First-principles data

compound & system & method & remark & ¹⁷O quadrupolar coupling constant C_Q [MHz] \\
\hline
amorphous InGaZnO4 & O atom (bonded to 1 In and 2 Ga; to 2 In and 1 Ga without the defect; 2.94 Å from the defect) at interstitial H (charge -1; as a hydroxyl; nearest metals Ga at 2.5 Å, Ga at 2.7 Å, In at 2.7 Å, Zn at 2.7 Å and Ga at 2.8 Å) & LAK on r²SCAN geometries & such values missed their lab check; a learned potential made the glass; it may ionize in a larger cell; metals trap two of the electrons, and in HSE06 such forms are almost never as stable as charge +1; includes a lasting rearrangement of the glass & 4.28 \\